Simulation summary

* β-Si3N4(0001) with 6.0 OH and 6.0 NH per nm², after replacing 4.0 OH per nm² by F, 1.50 nm² cell: r2SCAN+rVV10 (remark: from a provisional projection; the starting surface has a lower form) mean F-Si ICOHP (added F bonded to 1 Si) -8.78 eV, mean F-Si bond order ICOBI (added F bonded to 1 Si) 0.65